First-principles data

crystal, space group, system, functional, remark, result
NiSi2, Fm-3m, "dissolved Ag, rich limits set by the pure elements or spontaneous vacancies, ignoring other compounds", optB86b-vdW on r²SCAN geometries, not checked against measurements, "activation energy for interstitial diffusion at equilibrium under Ni-rich conditions, referenced to the most stable site 5.02 eV; activation energy for interstitial diffusion at equilibrium under Si-rich conditions, referenced to the most stable site 4.52 eV"
IrSi, "Pnma, orthorhombic", "Rh impurity, rich limits set by the pure elements or spontaneous vacancies, ignoring other compounds", PBEsol on r²SCAN geometries, not checked against measurements, "activation energy for interstitial diffusion at equilibrium under Ir-rich conditions, referenced to the most stable site 3.71 eV; activation energy for interstitial diffusion at equilibrium under Si-rich conditions, referenced to the most stable site 5.16 eV"